We ran DFT-r2SCAN on LiNiO2 in I41/amd and found that its D_calc is 4.99 g/cc, its energy relative to competing phases is 33 meV/atom, its energy of cohesion is 4.50 eV per atom and its DOS(EF) is 0.15 per eV per atom. Measurements on LiNiO2 (R-3m) find a density of 4.78 g/cm³.